Calculated properties

When a surface Pd atom (bonded to 9 Pd, and to N of the adsorbate; 0.3 Å above the adsorbate-free surface's top heavy atom; one of 3 alike) beside intact adsorbed HfCp(NMe2)3 on clean Pd(111) (areal coverage of 0.95 per square nanometer) is calculated with r²SCAN ΔSCF on r²SCAN+rVV10 geometries (remark: its lab check passed, but had no case like this), the E<sub>B</sub>(Pd 3d5/2) (E<sub>F</sub> = 0, calibrated to one experimental line) is 335.44 eV, the Pd 3d5/2 binding energy shift relative to the substrate peak is 0.35 eV, the initial-state contribution to the Pd 3d5/2 core-level shift relative to the substrate peak is 0.31 eV and the final-state (screening) contribution to the Pd 3d5/2 binding energy shift from the substrate line is 0.04 eV.

We ran HSE06 ΔSCF on r²SCAN+rVV10 geometries on a C atom (in C4H12NSi; bonded to 3 H and Si; one of 2 alike) of reacted SiMe2(NMe2)2 (split into C4H12NSi (on Ga and O) and C2H6N (on Ga)) on bare β-Ga2O3(010) (coverage 0.73 per nm²) (remark: not checked against measurements; the surface is metastable, as it has a lower form; other products may be lower) and found that its C 1s core-level shift with respect to C bound to 3 H and Si in gaseous bis(dimethylamino)dimethylsilane is 0.90 eV.

When an O atom (in OH; bonded to H, and to Si of the surface; donating an H bond to N) of reacted HCOOH (split into OH (on Si) and CHO (on N and Si)) on bare β-Si3N4(0001) (coverage 0.67 per nm²) is calculated with PBEsol ΔSCF on r²SCAN+rVV10 geometries (remark: its lab check passed, but had no case like this; the surface is metastable, as it has a lower form; other products may be lower), the binding energy E<sub>b</sub> of the oxygen 1s level with respect to the vacuum level of the surface without adsorbates (calibrated to one measured line) is 537.51 eV.

We ran one-shot HSE06 on r²SCAN+rVV10 orbitals and geometries on a cubic MgO (100) slab model (rock salt, Fm-3m, 7 cation layers, no substrate) (bare 3×3 supercell of 79 Å² with 1 Zn substituting for Mg, dopants at mid-film) (remark: not checked against measurements; the k-mesh can miss a band edge) and found that its VBM depth below the mean vacuum level of the two faces is 6.26 eV, its electron affinity E<sub>vac</sub> − E<sub>C</sub> (avg. of both sides) is 1.16 eV and its computed bandgap energy (counting any surface states) is 5.10 eV.

We ran r²SCAN on HSE06 geometries on the complex formed by a F atom occupying a C lattice site and a vanadium atom occupying a Si lattice site in 4H-SiC [P6<sub>3</sub>mc, No. 186] (4H polytype, charge +2, spin 1, on the hexagonal site of C and the quasi-cubic site of Si, about C1 symmetry, nucleus: Si with 4 C at 1.86 to 1.89 Å, 3.09 Å from the atom with the most spin) (remark: the isotropic part lacks core polarization) and found that its isotropic ²⁹Si hyperfine parameter A<sub>iso</sub> is -17.4 MHz and its silicon-29 dipolar hyperfine coupling constant (A∥ − A<sub>iso</sub>)/2 is -1.11 MHz.

When the gas-phase protolysis NiCp(NO) + HCOOH → Ni(HCOO)(NO) + CpH is calculated with transition-state theory with Eckart tunneling on ωB97M-V//ωB97X-D3(BJ) (remark: this method missed its lab check on rates; spin-contaminated; part of the path wasn't followed, so the barrier may be higher), the common logarithm of the limiting high-pressure reaction probability per collision at 100 °C is -14.0, the common logarithm of the limiting high-pressure reaction probability per collision at 200 °C is -11.9, the common logarithm of the limiting high-pressure reaction probability per collision at 300 °C is -10.5 and the common logarithm of the limiting high-pressure reaction probability per collision at 400 °C is -9.5.

When interstitial Ag in amorphous La<sub>2</sub>O<sub>3</sub> (Fermi level in the centre of the gap) is calculated with r²SCAN (remark: not checked against measurements; a learned potential made the glass), the energetically favoured charge state is 1 e.

When a P atom occupying a Zn lattice site (PZn) in Zn<sub>3</sub>MgSe<sub>4</sub> [P-43m, No. 215] (ordered alloy, at the chemical-potential limit that minimizes the defect formation energy, μ_P = 0 eV and μ_Zn = -1.35 eV referenced to the elements) is calculated with r²SCAN with HSE06 band edges (remark: not checked against measurements), the defect formation energy at mid-gap is 2.21 eV.